Simulation summary

We ran DFT-LDA on SnTi2S3Se3 (P3m1) (-1.5% uniaxial strain along [1-100], other dimensions held) and found that its N(E) within ~0.2 eV of EF is 0.194 states/eV per atom. We ran r²SCAN on Mo5Al (Cmmm) and found that its lattice parameter a is 4.428 Å, its unit-cell edge length b is 9.399 Å, its cell length c is 4.458 Å, its mass density is 9.070 g/cm³, its mean nearest-neighbour (NN) spacing is 2.678 Å and its minimum first-shell distance around Mo is 2.632 Å. We ran MACE-MPA-0 (machine-learned potential) on Au5Ba2Sb2P (P-4m2) and found that its lowest optical phonon frequency at Γ (imaginary shown as negative) is -27.88 cm-1. We ran vdW-DF2 on Rb4KH5 (R-3m) (remark: doubtful: it includes the strain energy of another functional's geometry) and found that its ΔEf is -0.3 eV per atom. When Mn3Sn (P63/mmc) is calculated with DFT-LDA, the magnetic moment per atom is 1.0 μ_B/atom. We ran r2SCAN+rVV10 on Nb2PdTe6 (C2/m) and found that its average volume per atom is 27 Å³ per atom. We ran GAM on Sn2Pb3SSe4 (R3m) (remark: doubtful: the cells may differ in a second way, such as a distortion that only some of them made, so their differences needn't come from the stated change) and found that its average volume per atom is 32 Å³ per atom. We ran HSE on CsK2I3 (P-3m1) and found that its calculated lowest direct bandgap is 4.804 eV, its Hill shear modulus is 5.25 GPa, its Hill-averaged Young's modulus is 13.42 GPa, its elastic stiffness c11 is 16.39 GPa, its elastic stiffness c12 is 5.67 GPa and its elastic stiffness c13 is 7.93 GPa.